DFT results

compound, symmetry, case, functional, remark, defect formation energy [eV]
orthorhombic C5Ge2Si7, #44, "neutral vacant Si site (Vac_Si) (site 3 of 4), 28-atom cell, from the pure elements", PBEsol, -, 1.33
tetragonal AlMg3Pd4, #139, "neutral antisite Pd on the Mg sublattice (Pd_Mg) (14-fold site), 32-atom cell, from the pure elements", mBEEF, doubtful: it includes the strain energy of another functional's geometry, 0.96